formula & symmetry & method & result \\
\hline
orthorhombic lead metastannate (PbSnO3) & No. 63 & PBE+D3(BJ) & shear modulus (VRH average) 46.72 GPa; polycrystalline Young's modulus (Hill) 120.2 GPa; Hill-averaged Poisson ratio 0.286 \\
tetragonal niobium arsenide (NbAs) & No. 109 & PBEsol & shear modulus (VRH average) 91.76 GPa; polycrystalline Young's modulus (Hill) 234.8 GPa; elastic stiffness c11 292.7 GPa; elastic stiffness c12 158.8 GPa; elastic stiffness c13 117.6 GPa; elastic stiffness c33 242.0 GPa \\